Calculations on IrPTe [P213] with r2SCAN+D3(BJ)-ATM yield a CBM effective mass of 0.63 m_e.
With PBEsol, we obtain for BaHfMgSe4 [P4/nbm] a CBM effective mass of 0.76 m_e.
Calculations on As2SSb2SeTe4 [P2/m] with MGGAC yield a CBM effective mass of 0.15 m_e.
With PBEsol, we obtain for LaInS2 [R3m] a CBM effective mass of 1.12 m_e.
Calculations on Al2InN7Sc4 [R3m] with r2SCAN yield a CBM effective mass of 0.51 m_e.
Calculations on CdPbBr6 [R-3] with PBEsol (remark: doubtful: the gap is so narrow that the bands may be inverted) yield a CBM effective mass of 0.16 m_e.
With r2SCAN, we obtain for Cd2PbSe3 [P3m1] a CBM effective mass of 0.24 m_e.
With PBEsol+D3(BJ), we obtain for AlNaTe2 [P-4m2] a CBM effective mass of 0.18 m_e.
With r2SCAN, we obtain for Au2GaInSe2Te2 [C2] a CBM effective mass of 0.10 m_e.
With HLE17, we obtain for As3Ga4InP2 [R3m] a CBM effective mass of 0.05 m_e.
With HSE06, we obtain for Al2InN4Sc [P-4m2] a CBM effective mass of 0.28 m_e.
Calculations on BaMgTe2 [R-3m] with MGGAC yield a CBM effective mass of 0.41 m_e.
Calculations on CsNaZn2P2 [P-3m1] with mBJ yield a CBM effective mass of 0.52 m_e.
With r2SCAN, we obtain for HgPbS4Zn2 [I-42m] a CBM effective mass of 0.90 m_e.
Calculations on Li2ZnSnS2Se2 [C2] with HSE06 yield a CBM effective mass of 0.24 m_e.
Calculations on LiCa2AgI6 [R3] with PBEsol+D3(BJ) yield a CBM effective mass of 0.96 m_e.
Calculations on AlIn4P4Sb [R3m] with LAK yield a CBM effective mass of 0.11 m_e.
Calculations on HgI2Cl [P1] with SCAN+rVV10 yield a CBM effective mass of 0.77 m_e.
Calculations on Cd4PbS4Se [R3m] with PBEsol yield a CBM effective mass of 0.18 m_e.
With r2SCAN, we obtain for HgSSeZn [P63mc] a CBM effective mass of 0.07 m_e.
With r2SCAN, we obtain for C2KN2Na [C2/c] a CBM effective mass of 0.88 m_e.
Calculations on BaO6SnW [P312] with LDA yield a CBM effective mass of 0.64 m_e.
With MS-PBEl, we obtain for Be2Zn2STe3 [Pmm2] a CBM effective mass of 0.28 m_e.
With HSE06, we obtain for Rb2SF4Cl2 [I4/m] (remark: doubtful) a CBM effective mass of 1.60 m_e.
Calculations on La2O6Sr3 [I4/mmm] with rVV10 yield a CBM effective mass of 0.39 m_e.
Calculations on As4GeSnZn2 [I-4] with r2SCAN yield a CBM effective mass of 0.03 m_e.
With PBEsol, we obtain for AlLuO7Si2 [C2] a CBM effective mass of 0.45 m_e.
With PBEsol, we obtain for HfLuO6Ta [P42nm] a CBM effective mass of 1.52 m_e.
Calculations on Zn3V2O8 [P-1] with optB86b-vdW yield a CBM effective mass of 2.36 m_e.
With PBEsol, we obtain for KO5PZr [C2/c] a CBM effective mass of 1.34 m_e.
Calculations on AgS2SeSrY [Cmcm] with AM05 yield a CBM effective mass of 0.78 m_e.
Calculations on CoNbO6V [P1] with HSE06 (remark: doubtful) yield a CBM effective mass of 4.02 m_e.